[GGA-PBEsol] SnSiO4 [Cmmm, orthorhombic]: ΔH_f = -2.17 eV/atom
[GGA-PBEsol] SnPbSSe [R3m, rhombohedral]: ΔH_f = -0.49 eV/atom
[GGA-PBE] Sr2TiRuO6 [P4/mmm, tetragonal]: ΔH_f = -2.49 eV/atom
[GGA-PBE] PdPtP [P-62m, hexagonal]: ΔH_f = -0.33 eV/atom
[GGA-PBEsol] D019 Fe3Ge (remark: doubtful: it includes the strain energy of another functional's geometry): ΔH_f = -0.12 eV/atom
[GGA-PBE] MgPb2TeO6 [Fm-3m, cubic]: ΔH_f = -1.46 eV/atom
[PBE+D4] AuBiO2 [P4mm, tetragonal]: ΔH_f = -0.36 eV/atom
[PET-OMat-S (machine-learned potential)] TiZrSe4 [P-6m2, hexagonal] (remark: doubtful: it includes the strain energy of another functional's geometry): ΔH_f = -1.07 eV/atom
[AM05] Zn4SSe3 [P3m1, trigonal]: ΔH_f = -0.62 eV/atom
[r²SCAN+D4] Hg3SeTe2 [C222_1, orthorhombic] (remark: doubtful: it includes the strain energy of another functional's geometry): ΔH_f = -0.19 eV/atom
[PET-OMAD-S (machine-learned potential)] SiGa [Pm-3m, cubic]: ΔH_f = 0.31 eV/atom
[LDA] VPtTe4 [P2/m, monoclinic] (remark: doubtful: it includes the strain energy of another functional's geometry): ΔH_f = -0.27 eV/atom
[TPSS] Mo6Cr7 [R-3m, rhombohedral] (remark: doubtful: it includes the strain energy of another functional's geometry): ΔH_f = 0.12 eV/atom
[GGA-PBE] SrBaZr2O6 [P4/mmm, tetragonal]: ΔH_f = -3.28 eV/atom
[PET-OMat-S+D3(BJ) (machine-learned potential)] BaReH9 [P6_3/mmc, hexagonal]: ΔH_f = -0.33 eV/atom
[PW91] hexagonal YAlO3 [P6_3/mmc, hexagonal] (remark: doubtful: it includes the strain energy of another functional's geometry): ΔH_f = -3.29 eV/atom [measured: YAlO3 (perovskite, Pnma): formation enthalpy = -1813.4 kJ/mol (298 K)]
[GGA-PBEsol] Ca2TeSeO6 [Pm, monoclinic]: ΔH_f = -1.95 eV/atom
[LDA] PbWS3Se [P3m1, trigonal] (remark: doubtful: it includes the strain energy of another functional's geometry): ΔH_f = -0.18 eV/atom
[WC] PbAl2TiO6 [P-3m1, trigonal] (remark: doubtful: it includes the strain energy of another functional's geometry): ΔH_f = -2.41 eV/atom
[revPBE] Al3NPAs [P3m1, trigonal]: ΔH_f = -0.50 eV/atom
[GGA-PBEsol] YSc2In2N5 [Imm2] (remark: doubtful: it includes the strain energy of another functional's geometry): ΔH_f = -1.09 eV/atom
[GGA-PBE] VMoAs2 [P-6m2, hexagonal]: ΔH_f = -0.11 eV/atom
[MACE-MPA-0+D3(BJ) (machine-learned potential)] AgH4SbO4 [P2/m, monoclinic]: ΔH_f = -0.98 eV/atom
[PBE+U] SrGd2Se4 [I-42d, tetragonal]: ΔH_f = -2.16 eV/atom